Simulation summary

SbAuNiSn [P3m1]
functional: PBE
N(E) within ~0.2 eV of E_F: 0.457 states/eV per atom
Fermi velocity averaged over the Fermi surface: 7.064 10⁵ m/s
Drude plasma energy ħω_p averaged over directions: 5.856 eV
Drude plasma frequency for light polarized in the basal plane: 6.377 eV
intraband plasma energy for polarisation parallel to the c axis: 4.642 eV
product of resistivity and electron mean free path, averaged over directions: 11.54 10⁻¹⁶ Ω m²